DFT results

crystal  symmetry  method  result
orthorhombic Ag2SiSe3  Cmc21  HSE06  calculated direct band gap 1.80 eV
rhombohedral AlGeTe  R-3m  r2SCAN  electronic dielectric permittivity ε_el (r2SCAN meta-GGA) 8.97